{"formula": "RhPt2", "sg": "I41/amd", "case": "(001) surface, 11.6 Å film", "xc": "DFT (PBEsol)", "work function Φ [eV]": 5.54}
{"formula": "UIr3", "sg": "Pm-3m, #221", "case": "(111) slab, 9.2 Å thin film", "xc": "r²SCAN+SOC", "DOS within ~0.2 eV of EF [states/eV per atom]": 1.213}
{"formula": "MnFe3Co", "sg": "Cm, #8", "case": "(010) slab, 5.9 Å thin film", "xc": "DFT (r2SCAN)", "computed bandgap energy [eV]": 0.00}
{"formula": "TaRuO4", "sg": "I4_1md, #109", "case": "(110) slab, 9.6 Å thin film", "xc": "DFT (r2SCAN)", "magnetic moment [Bohr magnetons per atom]": 0.17}
{"formula": "ordered Zr2ZnIn0.25Ga0.75", "sg": "Immm, #71", "xc": "SOGGA", "DOS within ~0.4 eV of EF [states/eV per atom]": 0.701}
{"formula": "SrCa2Al", "sg": "P4mm, #99", "case": "(110) slab, 8.2 Å thin film", "xc": "SevenNet-0 (machine-learned potential)", "E_surf [J m-2]": 0.31}
{"formula": "ScTiTaO6", "sg": "P42nm", "case": "(100) surface, 9.4 Å film", "xc": "DFT (r2SCAN)", "mean NN distance [Å]": 1.906, "film thickness measured between the outermost atomic centers [Å]": 9.180, "smallest interatomic separation [Å]": 1.762}
{"formula": "MoReS3Se", "sg": "P2/m", "xc": "HSE06+D3(BJ)", "DOS within ~0.4 eV of EF [states/eV per atom]": 0.333}
{"formula": "Cs2KIrF6", "sg": "Fm-3m", "case": "(110) surface, 6.4 Å film", "xc": "BLYP", "electron affinity (EA) [eV]": 1.32}
{"formula": "ScTaS4", "sg": "P2/m, #10", "case": "free-standing 2D crystal, layer count 1", "xc": "sX-LDA", "remark": "doubtful: this k-mesh is coarse for a metal", "electron affinity (EA) [eV]": 6.25}
{"formula": "1T-niobium disulphide", "xc": "vdW-DF-C09", "DOS within ~0.4 eV of EF [states/eV per atom]": 0.503}
{"formula": "SrBi2O4", "sg": "C2/m", "case": "Y substituting for Bi (site 2 of 2), 1 in 8", "xc": "r²SCAN+D3(BJ)-ATM", "computed widest band gap in the vicinity of the Fermi level [eV]": 2.975, "computed energy separation between the highest filled and lowest empty states [eV]": 2.975}
{"formula": "MgPtAs", "sg": "F-43m", "case": "neutral As-on-Pt antisite, 48-atom cell, from the pure elements", "xc": "PET-OMAD-S (machine-learned potential)", "defect formation energy [eV]": 1.33}
{"formula": "IrCu", "sg": "P4/nmm, #129", "case": "(100) slab, 10.8 Å thin film", "xc": "DFT (r2SCAN)", "mean NN distance [Å]": 2.508, "film thickness measured between the outermost atomic centers [Å]": 9.214, "smallest interatomic separation [Å]": 2.420}
{"formula": "LaRhSn", "sg": "P-62m", "case": "(10-10) surface, 19.3 Å film", "xc": "r²SCAN+SOC", "DOS within ~0.2 eV of EF [states/eV per atom]": 0.669}
{"formula": "Hf3Ti3CuTe2", "sg": "P-62m", "xc": "DFT (PBEsol)", "computed bandgap energy [eV]": 0.00}
{"formula": "η-Fe5Si3", "case": "iron-site ruthenium (8-fold site), 1 out of 20", "xc": "DFT-LDA", "DOS within ~0.4 eV of EF [states/eV per atom]": 0.990, "spin polarization ratio near the Fermi energy [%]": -35.30, "net spin magnetic moment per cell [μ_B]": 28.71, "maximum local spin moment [μ_B]": 1.755}
{"formula": "YNiCuZn", "sg": "R3m", "case": "(11-20) surface, 4.1 Å film", "xc": "rMS-RPBEl", "DOS within ~0.2 eV of EF [states/eV per atom]": 0.518}
{"formula": "Pt2NiTe6", "sg": "P-31m", "xc": "DFT (r2SCAN)", "V/N [Å³ per atom]": 25.0}
{"formula": "Rh5PdSe8", "sg": "F222", "case": "Te substituting for Se (next to 1 Pd and 3 Rh), 1 in 16", "xc": "rev-vdW-DF2", "DOS within ~0.4 eV of EF [states/eV per atom]": 0.543}
{"formula": "TiWPt2Al4", "sg": "Pmm2", "case": "neutral Al vacancy (site 2 of 4), 32-atom cell", "xc": "DFT (r2SCAN)", "DOS within ~0.4 eV of EF [states/eV per atom]": 0.550}
{"formula": "B5P2AsSb2", "sg": "C2, #5", "case": "(100) slab, 15.3 Å thin film", "xc": "hybrid DFT (HSE06)", "ionisation energy [eV]": 5.10}
{"formula": "In3Ga4P4As3", "sg": "R3m", "case": "neutral Ga vacancy (next to 4 As), 42-atom cell, from the pure elements", "xc": "DFT (r2SCAN)", "defect formation energy [eV]": 2.64}
{"formula": "low-cristobalite aluminum orthophosphate", "sg": "C222_1, #20", "case": "(110) slab, 10.2 Å thin film", "xc": "DFT (PBEsol)", "E_surf [J m-2]": 0.92}
{"formula": "5H-CaAlSi", "sg": "P-6m2, #187", "case": "calcium-site cadmium (site 3 of 3), 1 out of 15", "xc": "DFT-LDA", "DOS within ~0.4 eV of EF [states/eV per atom]": 0.343}
{"formula": "Ta4CoSi", "sg": "P4/mcc, #124", "xc": "SevenNet-l3i5 (machine-learned potential)", "lowest ω_opt(Γ) (< 0 if imaginary) [cm^-1]": 63.01}
{"formula": "Sc3In2Se6", "sg": "C2/m, #12", "xc": "DFT (PBEsol)", "lowest ω_opt(Γ) (< 0 if imaginary) [cm^-1]": 63.48}
{"formula": "FeCoGa", "sg": "I4mm", "xc": "hybrid DFT (HSE06)", "computed bandgap energy [eV]": 0.00}
{"formula": "Ba3Hf2MnO9", "sg": "P-3m1, #164", "xc": "BLYP", "maximum local spin moment [μ_B]": 2.660}
{"formula": "Ni2CuIn", "sg": "I-4m2", "case": "neutral In vacancy, 32-atom cell, from the pure elements", "xc": "DFT (PBEsol)", "defect formation energy [eV]": 2.37}
{"formula": "Ba2Zn4Ga3Ge", "sg": "C222, #21", "xc": "HSE03", "DOS within ~0.4 eV of EF [states/eV per atom]": 0.407}
{"formula": "Fe3PtNi8", "sg": "P2/m, #10", "case": "neutral nickel vacancy (site 1 of 5), 24-atom supercell", "xc": "DFT (r2SCAN)", "mean radial displacement of the defect's first coordination shell (positive outward) [Å]": -0.023, "displacement d_max of the most displaced host atom [Å]": 0.119}